IrO2 [P42/mnm], (101) surface, 12.9 Å film by DFT-r2SCAN → mean nearest-neighbour distance 1.939 Å, film thickness measured between the outermost atomic centers 11.81 Å, smallest interatomic separation 1.876 Å
hexagonal Fe3Sn, zinc replacing iron (Zn_Fe), 1 out of 18 by HSEsol → density of electronic states g(E) within roughly 0.4 eV on either side of the Fermi level 0.327 states/eV per atom, degree of spin polarisation around E_F -32.93 %, total spin magnetic moment of the cell 49.29 μ_B, highest spin moment of any atom 3.084 μ_B
Zr2TiO6 [P42/mnm], (100)-oriented surface, 4.8-Å-thick slab by DFT-HSE06 → mean nearest-neighbour distance 1.887 Å, film thickness measured between the outermost atomic centers 4.434 Å, smallest interatomic separation 1.808 Å
half-Heusler NaCdAs, (110)-oriented surface, 13.8-Å-thick slab by HISS → electron affinity 3.17 eV
Mg4CdZnSe6 [P2/m], neutral missing cadmium atom (v_Cd), 48-atom cell, chemical potentials of the pure elements by DFT-PBEsol → defect formation enthalpy ΔH_f 2.48 eV
HfTaTi2Se8 [C2/m] by SOGGA (remark: doubtful: it includes the strain energy of another functional's geometry) → heat of formation -1.07 eV/atom
BiNbO4 [P-1], Pt substituting for Bi (7-fold site), 12.5% Pt by DD-RSH-CAM → calculated ε(lowest unoccupied) − ε(highest occupied) 2.803 eV, total spin magnetic moment of the cell 1 μ_B, highest spin moment of any atom 0.534 μ_B
Zn4SiGe3O12 [Cm] by PBEsol0 (remark: doubtful: it includes the strain energy of another functional's geometry) → ΔH_mix relative to ZnSiO3 (Ibam) and ZnGeO3 (Ibam) 3.201 meV per atom